Calculated properties

DFT (LDA) gives MgCd3S4 (P3m1) (+1.5% uniaxial strain along [0001]) a cell volume per atom of 23.7 Å3/atom.

DFT-PBEsol gives La$_2$GaAl$_2$Sn (Amm2) a DOS near E$_F$ (about ±0.4 eV) of 0.518 states/eV per atom and a Γ-point frequency of the computational cell's topmost phonon branch of 359.6 cm-1.

mBEEF gives RbMgAgTe2 (I-4m2) (-1% uniaxial strain along [001]) a strain energy E$_s$ of 0.347 meV per atom and an applied uniaxial stress (σ > 0 for tension) of -0.305 GPa.

DFT-PBEsol gives BaHfV2O8 (P-3m1) an elastic stiffness constant C$_{33}$ of 99.66 GPa, an elastic stiffness constant C$_{44}$ of 24.85 GPa, a Poisson's ratio ν$_H$ in the Hill approximation of 0.324, a longitudinal sound speed in the polycrystalline material of 4.837 km s⁻¹, an aggregate shear-wave velocity V$_S$ of 2.469 km s⁻¹ and a Debye temperature from elastic constants of 324.5 K.

mBEEF gives Cd$_2$Zn$_2$S$_3$Se (Amm2) a calculated electronic band gap of 1.79 eV.

DFT (r2SCAN) predicts that Sr$_3$Ca$_3$SiS$_8$ (R$\bar{3}$m) has a lowest zone-center optical phonon frequency (negative if imaginary) of 74.25 cm-1, an average high-frequency dielectric constant of 4.456 and a zero-frequency electronic refractive index (directional average) of 2.111.

DFT (LDA) predicts that Pd3Sn2S2 (R-3m) has an enthalpy of formation of -0.58 eV per atom.

SevenNet-l3i5 (machine-learned potential) gives cubic CsO$_4$Cl (remark: without LO-TO splitting) a highest phonon wavenumber at q = 0 (without LO–TO splitting) of 1002 cm-1.

DFT-PBEsol predicts that ordered Hg$_{0.25}$Mg$_{0.75}$Te (Amm2) (ε_[001] = +2%, uniaxial) has a strain energy E$_s$ of 0.865 meV per atom and an applied uniaxial stress (σ > 0 for tension) of 0.426 GPa.

rVV10+SOC gives SnPbTe$_2$ (P4/mmm) a cell volume per atom of 34.8 Å3/atom.

DFT-PBEsol gives CsLiMgS$_2$ (I$\bar{4}$m2) a static ε$_r$ of 8.9.

DFT (LDA) predicts that SrYAlGa$_3$ (R3m) has a DOS near E$_F$ (about ±0.4 eV) of 0.484 states/eV per atom and an enthalpy of mixing ΔH$_{mix}$ from the F$\bar{4}$3m end members SrYAl$_4$ and SrYGa$_4$ of -11.76 meV per atom.